Computed values

compound; symmetry; system; method; remark; result
ordered Sn₀.₂Ge₀.₇Si₀.₁; P1; -; GGA-PBEsol; -; "longitudinal speed of sound in a polycrystal 4.734 km/s; transverse speed of sound in a polycrystal 2.805 km/s; elastic Debye temperature 317.9 K"
In₂SiS; R3̄m; -; HSE; -; volume 21.8 Å³ per atom
Sr₃Ag₂Mg₂P₄; P3̄m1; (101̄0) in-plane biaxial strain of -2%; optB86b-vdW; -; computed smallest direct gap 0.564 eV
wurtzite Si₀.₅Ge₀.₅; P6₃mc; under 2 GPa; Tersoff (force field); -; volume 20.8 Å³ per atom
RbF₂; I4/mmm; +2% axial strain in the [100] direction; r2SCAN+D4; -; volume 18.6 Å³ per atom
Cd₂CuInS₄; I4̄2m; -; GGA-PBEsol; -; "elastic constant C33 87.51 GPa; elastic constant C44 31.27 GPa; Poisson's ratio (Hill average) 0.356; longitudinal speed of sound in a polycrystal 4.461 km/s; transverse speed of sound in a polycrystal 2.108 km/s; elastic Debye temperature 249.6 K"
HfTaPt10; C2/m; -3% biaxial strain in the (001) plane, other dimensions held; HSE; -; "density of states within about 0.4 eV of the Fermi level 0.528 states/eV per atom; energy relative to the unstrained cell 53.23 meV/atom; mean in-plane stress, positive in tension -19.88 GPa"
Hf₄ZnAlO₂; P6̄m2; -; GGA-PBEsol; doubtful: it relaxed to a cell whose proportions differ from the given one's by over 8%; bulk modulus 151 GPa
MoTi₃Si₄; Pmm2; -; r²SCAN; -; density of states within about 0.2 eV of the Fermi level 0.447 states/eV per atom
Ir2RhCu; I-4m2; on the lattice of Ir2RhPt; GGA-PBEsol; -; phonon-limited resistivity at 300 K 15.6 μΩ cm
KAuICl; Cm; -; AM05; -; "mean electronic relative permittivity 2.643; long-wavelength refractive index (mean over directions) 1.626"
InTe; Fm-3m; +2.4% biaxial strain in the (111) plane; r²SCAN; -; "density of states within about 0.2 eV of the Fermi level 0.491 states/eV per atom; mean Fermi velocity 9.141 10⁵ m/s; mean in-plane stress, positive in tension 1.437 GPa"